{"compound": "Sc4InN3", "space_group": "P6_3/mmc, no. 194", "system": "neutral interstitial Sc, calculated in a cell of 48 atoms", "method": "GGA-PBEsol", "mean density of states in a window of roughly ±0.4 eV centred on E_F [states/eV per atom]": 0.289}
{"compound": "ordered Zr1.5Ti1.5Au", "space_group": "Pmm2, no. 25", "system": "neutral Zr vacancy (site 2 of 2), calculated in a cell of 32 atoms", "method": "HSE", "mean density of states in a window of roughly ±0.4 eV centred on E_F [states/eV per atom]": 0.671}
{"compound": "BaRh3Ge2", "space_group": "Imma", "method": "GGA-PBEsol", "mean density of states in a window of roughly ±0.4 eV centred on E_F [states/eV per atom]": 0.405}
{"compound": "L12 NbRu3", "method": "r²SCAN", "mean density of states in a window of roughly ±0.4 eV centred on E_F [states/eV per atom]": 1.069}